First-principles data

1. Sr$_2$HfSnO$_6$ [P4/mmm], P4mm before relaxation: PBEsol formation enthalpy -2.9 eV atom⁻¹
2. Ga2TeSe [Fmmm]: PET-OMAD-S (machine-learned potential) formation enthalpy -0.3 eV atom⁻¹
3. EuZn$_3$Al$_7$ [R$\bar{3}$c]: PBE+U formation enthalpy -0.1 eV atom⁻¹
4. AgCu$_3$V$_4$O$_{12}$ [Immm]: PBE+U formation enthalpy -1.8 eV atom⁻¹
5. ScTaZnAs [Pmmn]: PBEsol formation enthalpy -0.3 eV atom⁻¹
6. ruthenium dioxide [P4$_2$/mnm]: PBEsol formation enthalpy -1.1 eV atom⁻¹ [expt.: formation enthalpy -305 kJ/mol (tetragonal, 298 K)]
7. Sr$_2$Mn$_2$ZnSn$_3$ [I4mm]: PBEsol formation enthalpy 0.0 eV atom⁻¹
8. Ti$_3$Mo$_2$Cu$_5$ [P3m1]: PET-OMat-S (machine-learned potential) formation enthalpy 0.1 eV atom⁻¹
9. SnSi$_3$C$_2$Ge$_2$ [Amm2]: PET-OMAD-S (machine-learned potential) formation enthalpy 0.4 eV atom⁻¹
10. HgZnS2 [P3m1]: r2SCAN+D3(BJ) (remark: doubtful: it includes the strain energy of another functional's geometry) formation enthalpy -0.6 eV atom⁻¹
11. Sc$_2$InAlO$_6$ [R3]: PBE (remark: doubtful: it includes the strain energy of another functional's geometry) formation enthalpy -2.8 eV atom⁻¹
12. RuNi$_2$Al [Fm$\bar{3}$m]: PBEsol formation enthalpy -0.1 eV atom⁻¹
13. ordered Ga$_{0.5}$Al$_{0.5}$Sb [Cm]: vdW-DF-cx (remark: doubtful: it includes the strain energy of another functional's geometry) formation enthalpy -0.1 eV atom⁻¹
14. SnPtSSe$_3$ [P3m1]: LDA (remark: doubtful: it includes the strain energy of another functional's geometry) formation enthalpy -0.4 eV atom⁻¹
15. KAs4O6I [P6/mmm]: SevenNet-l3i5 (machine-learned potential) formation enthalpy -1.3 eV atom⁻¹
16. CrRe$_2$MoO$_{12}$ [P4mm]: PBEsol formation enthalpy -1.7 eV atom⁻¹